Simulation summary

A sheet of Hf4S4TeSe3 was studied in RPBE (remark: doubtful: it includes the strain energy of another functional's geometry), where its alloy formation energy referenced to the corresponding HfSSe and HfSTe sheets equals 0.142 meV per atom.